Formula  Space group  System  Functional  Remark  Smallest-magnitude principal value of the ¹⁷O hyperfine tensor [MHz]  ¹⁷O HFC principal value A_ii (second largest in magnitude) [MHz]  Principal component of A(¹⁷O) with the largest absolute value [MHz]  Core-polarization contribution to the ¹⁷O isotropic hyperfine coupling constant [MHz]
alpha-Al2O3  R-3c, no. 167  Sn atom occupying an Al lattice site (Sn_{Al}), charge 0, spin 1/2, about C3 symmetry, nucleus: O with 3 Al at 1.82 to 1.93 Å and 1 Sn at 2.07 Å, 2.07 Å from the atom with the most spin, mean of 3 alike  HSE06  this charge is never the stable one  -115  -115  -181  16.2
monoclinic HfO2  P21/c, no. 14  S atom occupying an O lattice site (S_{O}), charge -1, spin 1/2, on the O site with 3 Hf at a mean 2.08 Å, about C1 symmetry, nucleus: O with 3 Hf at 2.02 to 2.15 Å, 2.15 Å from the atom with the most spin  HSE06  -  -0.37  0.45  -7.19  0.73
α-quartz SiO2  P3221, no. 154  Cu atom occupying a Si lattice site (Cu_{Si}), charge -2, spin 1/2, about C2 symmetry, nucleus: O with 2 Si at 1.59 to 1.64 Å, 4.37 Å from the atom with the most spin, mean of 2 alike  HSE06  -  -1.95  -2.01  -2.97  0.15
HfZrO4  Pc, no. 7  vacancy–vacancy defect pair (V_{O}–V_{Hf}), polar orthorhombic phase, Hf and Zr in alternate (001) planes, charge -3, spin 1/2, on the O site with 2 Hf and 1 Zr at a mean 2.11 Å, about C1 symmetry, nucleus: O with 1 Hf at 1.94 Å and 1 Zr at 1.99 Å, 3.07 Å from the atom with the most spin  HSE06  -  -7.96  -8.15  -12.2  0.91
InGaZnO4  P2/m, no. 10  Zn–Zn defect pair (Zn_{Ga}–Zn_{Ga}), Ga and Zn ordered in rows, charge -1, spin 1/2, about Cs symmetry, nucleus: O with 1 Zn at 1.98 Å and 3 In at 2.17 Å, 2.87 Å from the atom with the most spin  HSE06  -  0.47  0.55  -17.2  4.88